Computed values

1. Ca$_7$Ni$_4$Ge$_{13}$ in P4/m, tetragonal: r2SCAN atomic volume 19.1 Å3/atom
2. Rb6AuH2Cl3 in C2/m: r²SCAN+rVV10 shifted to the HSE06 gap real part of the refractive index at 589 nm with the electric field 37° off the a axis 1.70, refractive index (589 nm, 50° from c) 1.72, real part of the refractive index for E ∥ b at 589 nm 1.73
3. β-Ba$_3$Ge$_4$: r2SCAN elastic modulus c$_{11}$ 53.0 GPa, elastic modulus c$_{12}$ 20.6 GPa, elastic modulus c$_{13}$ 25.6 GPa, elastic modulus c$_{33}$ 56.0 GPa, elastic modulus c$_{44}$ 23.1 GPa, elastic modulus c$_{66}$ 21.9 GPa
4. C13H12ClNO2 in P-1: r²SCAN+rVV10 per-atom electron population of the occupied C(2p) states 2.7, occupied C 2p band center relative to the valence band maximum -4.79 eV, per-atom electron population of the occupied H(1s) states 0.7, occupied H 1s band center relative to the valence band maximum -5.05 eV, per-atom electron population of the occupied O(2p) states 4.5, occupied O 2p band center relative to the valence band maximum -3.95 eV
5. Y3MnAu5 in R-3: r2SCAN elastic modulus c$_{15}$ 0.7 GPa
6. PdAu$_6$Al$_2$ in C2/m, monoclinic: r2SCAN per-atom electron population of the occupied Pd(4d) states 9.4, occupied Pd 4d band centre relative to E$_F$ -3.40 eV, per-atom electron population of the occupied Au(5d) states 9.7, occupied Au 5d band centre relative to E$_F$ -4.87 eV, per-atom electron population of the occupied Al(3p) states 2.3, occupied Al 3p band centre relative to E$_F$ -4.73 eV
7. K$_4$Na$_2$Si$_6$O$_{15}$ in C2/c, monoclinic: r2SCAN theoretical VBM–CBM gap 4.90 eV
8. Pb2ThCl8 in Cm: r²SCAN+rVV10 shifted to the HSE06 gap index of refraction at 589 nm for light polarized perpendicular to the ab-plane 2.01, refractive index at 589 nm for light polarized along a 2.13, real part of the refractive index for E ∥ b at 589 nm 2.20
9. Ce$_7$FeBr$_{12}$ in R-3, rhombohedral: r²SCAN+rVV10 maximum spin moment within an atomic sphere 1.43 μ_B
10. Ag$_4$InGa$_2$ in P1, triclinic: r2SCAN resistivity–mean free path product along the worst axis 21.2 ×10⁻¹⁶ Ω m²
11. K3NaPu2O6 in C2/c: r2SCAN Pu–O nearest-neighbor distance 2.25 Å, Na–O nearest-neighbor distance 2.51 Å, K–O nearest-neighbor distance 2.64 Å
12. C$_{34}$H$_{28}$N$_6$O$_2$ in P-1, triclinic: r²SCAN+rVV10 Bader volume averaged over C sites 9.8 Å^3, Bader volume averaged over H sites 6.2 Å^3, Bader volume averaged over O sites 14.1 Å^3, Bader volume averaged over N sites 15.8 Å^3
13. YSc$_3$Ni$_2$ in C2/m, monoclinic: r2SCAN nearest-neighbour Ni–Ni distance 2.35 Å, Sc–Ni nearest-neighbor distance 2.45 Å, Y–Ni nearest-neighbor distance 2.89 Å
14. MoIr$_2$Si$_3$ in Pmc2$_1$, orthorhombic: r2SCAN interband ε$_2$ at 0.5 eV 51, interband ε$_2$ at 0.75 eV 41, interband ε$_2$ at 1 eV 26, interband ε$_2$ at 1.25 eV 20, interband ε$_2$ at 1.5 eV 17, interband ε$_2$ at 2 eV 13
15. ordered Ba$_{0.5}$Sr$_{0.5}$AgO$_2$ in I4/mmm, tetragonal: r2SCAN ω$_p$ 4.28 eV, square root of the mean-square Fermi velocity 8.69 ×10⁵ m/s, ρλ 23.8 ×10⁻¹⁶ Ω m², lowest plasma frequency ω$_p$ 0.55 eV, Drude plasma energy (maximum over directions) 5.22 eV, product of resistivity and electron mean free path along the most favourable axis 15.9 ×10⁻¹⁶ Ω m²
16. Nb$_5$Ir$_4$Zn in P4/mmm, tetragonal: r2SCAN average interband ε₂ between 800 and 2500 nm 31